DFT results

Within LAK on r²SCAN geometries, R3m-structured InGaZnO4 with 7.7×10²⁰ Sb atoms per cubic centimeter in place of 6.25% of its Ga atoms (Ga and Zn separated into different layers, periodic neutral dopants, undoped r2SCAN lattice parameters, site sym. 3m, w/o SOC) (remark: not checked against measurements; another form is close in energy, and other methods may prefer it) is found to have a mean energy of the Sb p level in the conduction band (above the valence band edge) of 4.94 eV, a bottom of the Sb p level in the conduction band (above the valence band edge) of 4.84 eV, a top of the Sb p level in the conduction band (above the valence band edge) of 5.07 eV, a filling of the Sb p level in the conduction band of 0.0 % and a share on Sb of the Sb p level in the conduction band of 31 %.
α-Ga2O3 (R-3c) with Sb on 6.25% of the Ga sites (2.6×10²¹ cm⁻³) (periodic array of neutral dopants, at the undoped r2SCAN lattice, no spin-orbit coupling) was studied in HSE06 on r²SCAN geometries (remark: not checked against measurements), where its mean energy of the Sb p level in the conduction band (above the valence band edge) equals 7.54 eV, its bottom of the Sb p level in the conduction band (above the valence band edge) equals 7.25 eV, its top of the Sb p level in the conduction band (above the valence band edge) equals 7.83 eV, its filling of the Sb p level in the conduction band equals 0.0 % and its share on Sb of the Sb p level in the conduction band equals 33 %.